DFT results

WC predicts that the (001) face of Fe₂Pt₃Ni (P2/m, #10) (19.8 Å thick film) has a density of states within about 0.2 eV of the Fermi level of 1.038 states/eV per atom, a spin polarisation near the Fermi level of -57.06 % and a largest spin moment on one atom of 3.148 μB.
In experiments on Ta2O5 (phase not stated), the density is 7.93 g/cm³ (298 K). GGA-PBEsol gives Ta₂O₅ (Pmmn, #59) a lattice constant a of 3.845 Å, a lattice constant b of 13.02 Å, a lattice constant c of 3.867 Å, a density of 7.584 g/cm³, a mean distance to the nearest neighbour of 1.930 Å and a shortest distance between two atoms of 1.903 Å.
GGA-PBE predicts that the (010) face of PdNiSi₂ (P2₁/m, #11) (8.5 Å thick film) has a work function of 4.64 eV.
GGA-PBE gives a (0001) surface slab of Cu₂Al₃ (thickness ~10 Å, Sn replacing the outermost Al atoms) a work function of 4.16 eV.
GGA-PBE predicts that a neutral missing aluminum atom in AlGaO₃ (R3c, #161) (40-site supercell, all Δμ = 0 relative to the elemental phases) (remark: doubtful) has a formation energy of 11.70 eV.
GGA-PBE gives the (110) face of TaTi (Pm-3m, #221) (9.3 Å thick film) a surface energy of 1.89 J/m2.
GGA-PBE predicts that the (010) face of NbW (Cmme, #67) (9.1 Å thick film) has a density of states within about 0.2 eV of the Fermi level of 0.836 states/eV per atom.
GGA-PBEsol predicts that CdZnSn₂O₆ (R3, #146) has a lattice constant a of 5.406 Å and a lattice constant c of 14.39 Å.
vdW-DF-cx predicts that ordered W₀.₅Mo₀.₅Te₂ (Cm, #8) (remark: doubtful) has a mean electron effective mass of 0.52 m_e.
r2SCAN meta-GGA predicts that a two-dimensional (2D) nanosheet of 1T-PtSe₂ (P-3m1, #164) (number of layers: 2) has an ionization energy of 5.05 eV.
GGA-PBEsol predicts that HfSi3O8 (Immm) has a formation energy of -2.80 eV/atom.
MACE-MPA-0 (machine-learned potential) predicts that TaVWSi₆ (I4mm, #107) has an elastic constant C44 of 147.8 GPa, a Poisson's ratio (Hill average) of 0.242, a longitudinal speed of sound in a polycrystal of 7.219 km/s, a transverse speed of sound in a polycrystal of 4.211 km/s and an elastic Debye temperature of 582.7 K.